Calculated properties

Formula  Space group  System  Theory  Relative volume change [%]
Be3AlPBi2  No. 187  at 8 GPa  PBE  -10.24
tetragonal CsPb2Cl5  No. 140  at 3 GPa  PBEsol  -12.04
CuNi  No. 187  at 2.5 GPa  PBE  -1.419
PbSi7C8  No. 156  at 20 GPa  PBEsol  -8.115